Computed values

Task: estimate the vdW-DF2 result for V_Ti⁰ in TiAl2Cl8 (space group C2/c) (44-atom cell).
Answer: computed largest energy gap near the Fermi level 1.106 eV and computed energy separation between the highest filled and lowest empty states 0.054 eV